DFT results

Within DFT-HSE06, ordered Sc0.75In0.25N (space group I4/mmm) (+1% uniaxial strain parallel to [001]) is found to have a theoretical energy gap of 1.60 eV.